Simulation summary

Q: What does an optimally tuned hybrid (PBE-based) give for Sr2CaO3 [P-3m1]?
A: The tuned short-range Hartree–Fock exchange fraction is 26.6 % and the Wannier spread Ω of the orbital used for tuning is 1.38 Å².

Q: What does an optimally tuned hybrid (PBE-based) give for NaSrCaInO4 [P2/c]?
A: The tuned short-range Hartree–Fock exchange fraction is 24.5 % and the Wannier spread Ω of the orbital used for tuning is 3.48 Å².

Q: What does an optimally tuned hybrid (PBE-based) give for ZnAl2O4 spinel?
A: The tuned short-range Hartree–Fock exchange fraction is 33.9 % and the Wannier spread Ω of the orbital used for tuning is 0.84 Å².

Task: estimate the an optimally tuned hybrid (PBE-based) result for Ag2CdGeSe2S2 [Fmm2].
Answer: tuned short-range Hartree–Fock exchange fraction 31.0 % and Wannier spread Ω of the orbital used for tuning 2.36 Å²